formula	space group	case	theory	strain-induced change in total energy [meV per atom]	average in-plane stress (tensile positive) [GPa]
Ba2GeSe4	No. 40	biaxial ε∥ = -1.6%, (001) plane	DFT-PBEsol	2.041	-0.664